Calculated properties

* a-InGaZnO₄ model prepared by cooling at 270 K/ps, O atom (bonded to 3 In and 1 Zn; 3.67 Å from the defect) at interstitial H (charge -1; as H on metal; nearest metals Zn at 1.7 Å, In at 1.8 Å, Zn at 2.9 Å, Ga at 3.2 Å and In at 3.4 Å): r²SCAN (remark: not checked against measurements; a learned potential made the glass; usually not the lowest form at this charge; includes a lasting rearrangement of the glass; without the cell's charged background, about 0.2 eV higher per unit of positive charge; with the core hole its sign may differ) O 1s BE shift (initial state only) vs. mean O BE of the defect-free film -0.34 eV, initial-state ΔBE(O 1s) vs. the same atom without the defect -0.28 eV